With ωB97M-V/SMD//B3LYP-D4 with no outer waters, we obtain for the aqueous conversion of [Ga(C2H2O2S)(H2O)4]⁺ (octahedral, singlet, ligand bound by 1 carboxyl O and 1 thiol S) to [Ga(C2H2O2S)(H2O)3]⁺ (trigonal bipyramidal, singlet, ligand bound by 1 carboxyl O and 1 thiol S) (balanced by liquid water; ligand, in any protonation state: thioglycolate) (remark: not checked against measurements) a Gibbs energy change under standard-state conditions at 25 °C of 6.6 kJ mol⁻¹.